DFT results

rSCAN gives TiNbN2 (space group C2/m) (-1.5% uniaxial strain along [010]) an average DOS within approximately ±0.2 eV of the Fermi level of 0.421 states/eV per atom, a strain-induced change in total energy of 2.881 meV/atom and a uniaxial stress (+ tensile, − compressive) of -5.499 GPa.